## Al3Co6Hf2Mo in P4/mmm, No. 123
PBEsol+DMFT results
largest paramagnetic-state d-shell local moment at long times: 0.668 μ_B
largest instantaneous d-shell magnetic moment: 1.804 μ_B
quasiparticle mass renormalization: 1.728

## FeSi2Ti2 in P4/mbm, No. 127
PBEsol+DMFT results
largest paramagnetic-state d-shell local moment at long times: 0.731 μ_B
largest instantaneous d-shell magnetic moment: 1.817 μ_B
quasiparticle mass renormalization: 1.916

## Fe2MnPd2Pt in P4mm, No. 99, on the lattice of MnFe2PtNi2
PBEsol+DMFT results
largest paramagnetic-state d-shell local moment at long times: 3.333 μ_B
largest instantaneous d-shell magnetic moment: 3.545 μ_B

## AgCrTe2 in R-3m
PBEsol+DMFT results
largest paramagnetic-state d-shell local moment at long times: 3.388 μ_B
largest instantaneous d-shell magnetic moment: 3.586 μ_B

## CoCu2I4 in Fmm2, No. 42, +1.5% biaxial strain in the (001) plane
PBEsol+DMFT results
largest paramagnetic-state d-shell local moment at long times: 2.904 μ_B
largest instantaneous d-shell magnetic moment: 2.926 μ_B

## Al3Ni2 in I4/mmm, No. 139
PBEsol+DMFT results
largest paramagnetic-state d-shell local moment at long times: 0.026 μ_B
largest instantaneous d-shell magnetic moment: 0.928 μ_B
quasiparticle mass renormalization: 1.103

## CoNiP2Sr in F222, No. 22, F222 order
PBEsol+DMFT results
largest paramagnetic-state d-shell local moment at long times: 0.291 μ_B
largest instantaneous d-shell magnetic moment: 1.419 μ_B
quasiparticle mass renormalization: 1.324

## CoInMn in I4mm, No. 107
PBEsol+DMFT results
largest paramagnetic-state d-shell local moment at long times: 3.379 μ_B
largest instantaneous d-shell magnetic moment: 3.557 μ_B

## CoInMn2 in F-43m, No. 216, +3.6% biaxial strain in the (001) plane, other dimensions held
PBEsol+DMFT results
largest paramagnetic-state d-shell local moment at long times: 3.501 μ_B
largest instantaneous d-shell magnetic moment: 3.671 μ_B

## delafossite PdCoO2 in R-3m, -1% uniaxial strain along [0001]
PBEsol+DMFT results
largest paramagnetic-state d-shell local moment at long times: 0.072 μ_B
largest instantaneous d-shell magnetic moment: 1.030 μ_B
quasiparticle mass renormalization: 1.215

## Co5FeGa2 in I4/mmm, No. 139
PBEsol+DMFT results
largest paramagnetic-state d-shell local moment at long times: 2.519 μ_B
largest instantaneous d-shell magnetic moment: 2.752 μ_B

## Co4Hf5Mo in P4/mmm, No. 123, +4.5% shear strain between [100] and [001]
PBEsol+DMFT results
largest paramagnetic-state d-shell local moment at long times: 0.524 μ_B
largest instantaneous d-shell magnetic moment: 1.744 μ_B
quasiparticle mass renormalization: 1.639

## Co4IrTi in F-43m, No. 216
PBEsol+DMFT results
largest paramagnetic-state d-shell local moment at long times: 0.600 μ_B
largest instantaneous d-shell magnetic moment: 1.605 μ_B
quasiparticle mass renormalization: 1.798

## Co2Ni3 in I4/mmm, No. 139
PBEsol+DMFT results
largest paramagnetic-state d-shell local moment at long times: 1.030 μ_B
largest instantaneous d-shell magnetic moment: 1.670 μ_B
quasiparticle mass renormalization: 2.399

## Al5CuFeLa in Imm2, No. 44, +6.75% shear strain between [001] and [010]
PBEsol+DMFT results
largest paramagnetic-state d-shell local moment at long times: 0.524 μ_B
largest instantaneous d-shell magnetic moment: 1.739 μ_B
quasiparticle mass renormalization: 1.363

## Al3Co2 in P-3m1, No. 164, -2% biaxial strain in the (11-20) plane
PBEsol+DMFT results
largest paramagnetic-state d-shell local moment at long times: 0.156 μ_B
largest instantaneous d-shell magnetic moment: 1.320 μ_B
quasiparticle mass renormalization: 1.308

## Co8MoNbRu4W2 in I4mm, No. 107, at 5 GPa
PBEsol+DMFT results
largest paramagnetic-state d-shell local moment at long times: 0.184 μ_B
largest instantaneous d-shell magnetic moment: 1.762 μ_B
quasiparticle mass renormalization: 1.367

## MnPt7 in I4/mmm, No. 139, +0.75% uniaxial strain along [001]
PBEsol+DMFT results
largest paramagnetic-state d-shell local moment at long times: 4.160 μ_B
largest instantaneous d-shell magnetic moment: 4.240 μ_B

## Al4Co2IrNi in R-3m, No. 166
PBEsol+DMFT results
largest paramagnetic-state d-shell local moment at long times: 0.362 μ_B
largest instantaneous d-shell magnetic moment: 1.357 μ_B
quasiparticle mass renormalization: 1.529

## C2HfMg2V3 in P3m1, No. 156
PBEsol+DMFT results
largest paramagnetic-state d-shell local moment at long times: 0.273 μ_B
largest instantaneous d-shell magnetic moment: 1.853 μ_B
quasiparticle mass renormalization: 1.208

## MgPt4PdSb in P4/mmm
PBEsol+DMFT results
largest paramagnetic-state d-shell local moment at long times: 0.018 μ_B
largest instantaneous d-shell magnetic moment: 0.659 μ_B
quasiparticle mass renormalization: 1.006

## Hf3NbRh12 in Im-3m
PBEsol+DMFT results
largest paramagnetic-state d-shell local moment at long times: 0.065 μ_B
largest instantaneous d-shell magnetic moment: 1.706 μ_B
quasiparticle mass renormalization: 1.124

## NiPt6Ru in P4/mmm, No. 123
PBEsol+DMFT results
largest paramagnetic-state d-shell local moment at long times: 0.444 μ_B
largest instantaneous d-shell magnetic moment: 1.647 μ_B
quasiparticle mass renormalization: 1.375

## Ca2IrNi3P4 in P-4m2, No. 115, at 16 GPa
PBEsol+DMFT results
largest paramagnetic-state d-shell local moment at long times: 0.120 μ_B
largest instantaneous d-shell magnetic moment: 0.980 μ_B
quasiparticle mass renormalization: 1.128

## Hf2Si2V in P4/mbm, No. 127
PBEsol+DMFT results
largest paramagnetic-state d-shell local moment at long times: 0.400 μ_B
largest instantaneous d-shell magnetic moment: 1.924 μ_B
quasiparticle mass renormalization: 1.265

## FeInRh2 in P4/mmm, No. 123
PBEsol+DMFT results
largest paramagnetic-state d-shell local moment at long times: 2.979 μ_B
largest instantaneous d-shell magnetic moment: 3.109 μ_B

## Fe2OY in Imma, No. 74
PBEsol+DMFT results
largest paramagnetic-state d-shell local moment at long times: 1.255 μ_B
largest instantaneous d-shell magnetic moment: 2.024 μ_B
quasiparticle mass renormalization: 2.807

## Cd2Sn3VZn in C2/m, No. 12
PBEsol+DMFT results
remark: not the ground state
largest paramagnetic-state d-shell local moment at long times: 2.645 μ_B
largest instantaneous d-shell magnetic moment: 3.090 μ_B

## Ta2VSnSe8 in P3m1, -3% uniaxial strain along [11-20], other dimensions held
PBEsol+DMFT results
largest paramagnetic-state d-shell local moment at long times: 1.129 μ_B
largest instantaneous d-shell magnetic moment: 2.109 μ_B
quasiparticle mass renormalization: 1.655

## Co2FeSi in P4/mmm, No. 123
PBEsol+DMFT results
largest paramagnetic-state d-shell local moment at long times: 2.429 μ_B
largest instantaneous d-shell magnetic moment: 2.693 μ_B

## CrSb2Ti6 in Amm2, No. 38
PBEsol+DMFT results
largest paramagnetic-state d-shell local moment at long times: 0.227 μ_B
largest instantaneous d-shell magnetic moment: 1.975 μ_B
quasiparticle mass renormalization: 1.243

## MnMoO4 in C2/c, No. 15, on the lattice of CuMoO4
PBEsol+DMFT results
largest paramagnetic-state d-shell local moment at long times: 4.742 μ_B
largest instantaneous d-shell magnetic moment: 4.770 μ_B